transition-state theory on RPBE//r2SCAN+rVV10 run on bare Si0.5Ge0.5(100) in the p(2×2) buckled-dimer reconstruction, etch step SF6(g) → 2 F (each on 1 Si) + SF4 (on 1 Ge), where the SF4 is held only through its F, with no bond from its S to the surface (SF6 breaking its S-F bond), lateral cell size: 1.22 nm² (remark: not checked against measurements; one random arrangement of the alloy) finished: log₁₀ of the barrier-crossing rate (s⁻¹ per free site) from the gas phase at 25 °C and 1 Torr = -5.6, log₁₀ of the barrier-crossing rate (s⁻¹ per free site) from the gas phase at 250 °C and 1 Torr = -1.8, log₁₀ of the barrier-crossing rate (s⁻¹ per free site) from the gas phase at 600 °C and 1 Torr = 0.4